Computed values

Within hybrid DFT (HSE06), Sc substituting for Y (14-fold site) in MgY4Zn2Al in R-3m (1 in 16) is found to have a N(E) within ~0.4 eV of EF of 0.638 states/eV per atom.

A (11-20) thin film of Cu2SrBaSi2 (t ≈ 8 Å, outermost Ba atoms replaced with La) was studied in AM05, where its WF equals 3.08 eV.

the (10-11) rhombohedral Al2Ag5 surface in No. 166 (t_film = 10.0 Å) was studied in r²SCAN+D3(BJ)-ATM (remark: doubtful: the cells may differ in a second way, such as a distortion that only some of them made, so their differences needn't come from the stated change), where its N(E) within ~0.2 eV of EF equals 0.314 states/eV per atom.

The In_Ga defect in a sheet of GaBNP (site fraction 1/8) was studied in DFT (PBEsol), where its substitution energy equals 0.94 eV.

Within DFT (r2SCAN), the (1 0 1) tetragonal Rh2CsAs2 surface in No. 139 (t_film = 3.8 Å) is found to have an E_surf of 0.91 J m-2.

Within AM05, the In_Al defect in cubic AlPtFeHf in No. 216 (site fraction 1/8) (remark: doubtful: it includes the strain energy of another functional's geometry) is found to have a substitution energy of 1.09 eV.

Within AM05, triclinic Zn15AlS10Te6 in No. 1 is found to have a calculated largest gap near EF of 1.094 eV and a calculated energy separation between the highest filled and lowest empty states of 0.000 eV.

the (1 0 0) tetragonal SnRu2U2 surface in No. 127 (t_film = 11.2 Å) was studied in DFT (r2SCAN), where its average nearest-neighbor distance equals 2.696 Å, its extent of the slab's atomic coordinates along the surface normal equals 9.547 Å and its smallest interatomic separation equals 2.623 Å.

Within rev-vdW-DF2, the neutral H_i defect in cubic Sn2Ni in No. 225 (supercell of 24 atoms, under tin-rich conditions) (remark: doubtful: it includes the strain energy of another functional's geometry) is found to have an E_form of 0.98 eV.

the (1 1 0) tetragonal AlCo2W surface in No. 123 (t_film = 3.8 Å) was studied in DFT-LDA, where its WF equals 4.82 eV.

A sheet of WMoS3Te in Pm (1 layer) was studied in r²SCAN+rVV10 (remark: doubtful), where its hole conductivity effective mass (directional harmonic mean) equals 0.586 m_0.

orthorhombic Pb5SSe2Te2 in No. 71 was studied in DFT (PBEsol) (remark: without LO-TO splitting), where its maximum zone-center phonon frequency (no LO-TO splitting) equals 179 cm^-1.

Within DFT (PBEsol), a neutral Te interstitial in CdZn4Te5 in Cm (30-atom cell, from the pure elements) is found to have an E_form of 2.21 eV.

Within DFT (PBEsol), the (101) surface of Ir2AuSi2 in I4/mmm (6.9 Å film) is found to have an E_surf of 2.18 J m-2.

A (110) thin film of ZnCoMn2 (film thickness ~8 Å) was studied in hybrid DFT (HSE06), where its N(E) within ~0.2 eV of EF equals 0.296 states/eV per atom, its spin polarisation in the vicinity of the Fermi level equals -2.49 % and its highest spin moment of any atom equals 4.107 μ_B.

Within DFT (PBEsol), the (010) surface of Sc6NiGa5 in Cmmm (20.8 Å film) (remark: doubtful: the result may have an error that comes from the set-up or the analysis) is found to have a WF of 3.87 eV.

Within EV93, Bi substituting for Te (6-fold site) in Te4O9 in R-3 (1 in 8) is found to have a calculated largest gap near EF of 1.479 eV and a calculated energy separation between the highest filled and lowest empty states of 0.000 eV.

Within DFT (PBEsol), Sc substituting for Ca (site 1 of 2) in Ca2CrN3 in P-1 (1 in 12) is found to have a calculated energy separation between the highest filled and lowest empty states of 0.000 eV.

the (1 0 0) tetragonal Y2Sb surface in No. 139 (t_film = 8.7 Å) was studied in DFT (r2SCAN), where its calculated band gap equals 0.00 eV.

The neutral Vac_Mg defect in monoclinic magnesium metavanadate (MgV2O6) in No. 12 (54-atom cell, μi = μi(pure element)) was studied in hybrid DFT (HSE06) (remark: doubtful: it includes the strain energy of another functional's geometry), where its E_form equals 10.51 eV.

orthorhombic Pt3Cs2S4 in No. 69 was studied in SevenNet-0+D3(BJ) (machine-learned potential), where its ΔHf equals -0.76 eV/atom.

Within r²SCAN+rVV10, a freestanding sheet of monoclinic SnGeSe3 in No. 14 (1-layer slab) is found to have an average nearest-neighbor distance of 2.425 Å, a geometric thickness (center to center of the outermost atoms) of 7.651 Å, a unit-cell edge length a of 7.137 Å and a unit-cell edge length b of 10.98 Å.

Within HSE12, the I_At defect in cubic ThFr2At6 in No. 225 (site fraction 1/24) is found to have a calculated largest gap near EF of 3.779 eV and a calculated energy separation between the highest filled and lowest empty states of 3.779 eV.

Within DFT (r2SCAN), the (3 1 1) cubic SrBa surface in No. 227 (t_film = 11.5 Å) is found to have a WF of 2.40 eV.

RuAg2S2F4 in C2/m was studied in DFT-LDA, where its N(E) within ~0.4 eV of EF equals 0.416 states/eV per atom, its spin polarisation in the vicinity of the Fermi level equals -37.18 % and its highest spin moment of any atom equals 0.805 μ_B.

Within DFT (r2SCAN), trigonal Sn3In3Au3Pd in No. 156 is found to have a unit-cell edge length a of 4.458 Å and a unit-cell edge length c of 13.33 Å.

The Ti_Sc defect in tetragonal AuPtSc in No. 107 (11.1% Ti substitution) was studied in MS-PBEl, where its N(E) within ~0.4 eV of EF equals 0.461 states/eV per atom.

orthorhombic Al2Ga2Rh3RuTa4 in No. 44 was studied in DFT (PBEsol) (remark: doubtful: it relaxed to a cell whose proportions differ from the given one's by over 8%), where its polycrystalline longitudinal sound velocity equals 5.022 km/s, its speed of sound (shear waves, polycrystal) equals 2.399 km/s and its Debye temperature (elastic) equals 326.4 K.

The Ga_Nb defect (7-fold site) in tetragonal Nb5Se4 in No. 87 (site fraction 1/15) was studied in optB88-vdW, where its N(E) within ~0.4 eV of EF equals 0.536 states/eV per atom.

Within hybrid DFT (HSE06), the Be_Pd defect in cubic palladium diselenide (PdSe2) in No. 205 (site fraction 1/16) (remark: doubtful: it includes the strain energy of another functional's geometry) is found to have a substitution energy of 0.26 eV.

Within DFT (r2SCAN), the (1 1 0) orthorhombic Pd2P surface in No. 36 (t_film = 7.9 Å) (remark: doubtful: it includes the strain energy of another functional's geometry) is found to have an E_surf of 1.11 J m-2.

Within hybrid DFT (HSE06), the (1 1 0) monoclinic BiSnCuTe3 surface in No. 11 (t_film = 7.7 Å) is found to have an ionization potential (IP) of 4.92 eV.